Computed values

hybrid DFT (HSE06) gives Li3AlGa2O6 (P-31m) a CBM effective mass of 0.46 mₑ.

r²SCAN+D3(BJ) predicts that monoclinic Sr2HgO2Br2 (No. 12) has a CBM effective mass of 0.49 mₑ.